formula & system & method & remark & ¹⁷O C_Q [MHz] & η (EFG) \\
\hline
a-InGaZnO4 (cooling rate 3 K/ps) & O atom (bonded to 1 In, 2 Ga and 1 Zn; 2.80 Å from the defect) at an O vacancy holding two H (charge +2; as one H on metal and a hydroxyl; the missing O was bonded to 1 In, 1 Ga and 2 Zn; nearest metals Ga at 1.9 Å, Zn at 2.1 Å, Zn at 2.5 Å, In at 2.6 Å and Ga at 3.5 Å) & r²SCAN & such values missed their lab check; a learned potential made the glass; includes a lasting rearrangement of the glass & -3.74 & 0.66 \\